Simulation summary

formula & symmetry & system & functional & result \\
\hline
CuLi2Ge(0001) & P63/mmc & slab: large & RPBE & RPBE adsorption energy of H 0.01 eV; RPBE Ead(CO) -0.29 eV; RPBE ΔΔE_ads (H − CO) 0.31 eV \\
PtNi(001) & Pm & slab: large & r2SCAN meta-GGA & r2SCAN-calculated adsorption energy E_ads for H2O -0.29 eV \\